First-principles data

* h-BN (P63/mmc), O on N's site next to O on N's site, at the measured lattice, charge -1, spin 1/2, about C1 symmetry, nucleus: O with 2 B at 1.37 Å, part of the defect, 2.56 Å from the atom with the most spin: PBEsol on HSE06 geometries (remark: the sign means little, as η is near 1) quadrupole coupling eQVzz/h of ¹⁷O -5.04 MHz
* alpha-quartz SiO2 (P3221), Hf on Si's site next to interstitial Cu, charge 0, spin 1/2, about C1 symmetry, nucleus: O with 2 Si at 1.63 to 1.64 Å and 1 Cu at 2.17 Å, 2.17 Å from the atom with the most spin: r²SCAN on HSE06 geometries (remark: this charge is never the stable one) quadrupole coupling eQVzz/h of ¹⁷O -4.90 MHz, net spin on the atom (in its Voronoi cell) 0.020 electrons
* hexagonal La$_2$O$_3$ (P$\bar{3}$m1), N–Zr complex (N$_{\mathrm{O}}$–Zr$_{\mathrm{La}}$), charge +1, spin 1/2, on the O site with 6 La at a mean 2.73 Å, about C1 symmetry, nucleus: O with 4 La at 2.36 to 2.50 Å, 4.87 Å from the atom with the most spin: r²SCAN on HSE06 geometries (remark: this charge is never the stable one) quadrupole coupling eQVzz/h of ¹⁷O -0.67 MHz, net spin on the atom (in its Voronoi cell) 0.015 electrons
* alpha-Al2O3 (R-3c), La on Al's site next to interstitial O, charge +2, spin 1, about C1 symmetry, nucleus: O with 3 Al at 1.85 to 1.94 Å, 1 O at 2.10 Å and 1 La at 2.25 Å, 2.1 Å from the atom with the most spin: r²SCAN on HSE06 geometries quadrupole coupling eQVzz/h of ¹⁷O -4.75 MHz, net spin on the atom (in its Voronoi cell) 0.332 electrons